B2GP-PLYP-D3(BJ)//ωB97X-D3(BJ) run on gaseous Zr(NH2)(NMe2), name: amido(dimethylamido)zirconium (remark: not checked against measurements; a ground state's spin is unsure) finished: IE_ad = 5.56 eV
B2GP-PLYP-D3(BJ)//ωB97X-D3(BJ) run on gaseous (SiMe2OMe)2O, name: 1,3-dimethoxytetramethyldisiloxane (remark: not checked against measurements) finished: adiabatic ionization energy (rearranged cation) = 8.53 eV
ωB97M-V//ωB97X-D3(BJ) run on gaseous CF3CC (remark: not checked against measurements) finished: adiabatic ionization energy (rearranged cation) = 9.77 eV
ωB97M-V//ωB97X-D3(BJ) run on gaseous SiH(C2H4), name: (ethylene)hydridosilicon (remark: not checked against measurements) finished: adiabatic ionization energy (rearranged cation) = 6.52 eV
CCSD(T)//ωB97X-D3(BJ) run on gaseous ZnEt(nPr), name: ethyl(propyl)zinc (remark: not checked against measurements) finished: IE_ad = 8.15 eV
B2GP-PLYP-D3(BJ)//ωB97X-D3(BJ) run on gaseous Ir(OH)2, name: dihydroxoiridium (remark: not checked against measurements; a ground state's spin is unsure) finished: IE_ad = 8.34 eV, vertical EA = 1.67 eV, adiabatic electron affinity = 1.99 eV
ωB97M-V//ωB97X-D3(BJ) run on gaseous LaH(OH), name: hydrido(hydroxo)lanthanum (remark: not checked against measurements) finished: IE_ad = 5.17 eV
CCSD(T)//ωB97X-D3(BJ) run on gaseous AlMe(iBu), name: isobutyl(methyl)aluminium finished: IE_ad = 5.84 eV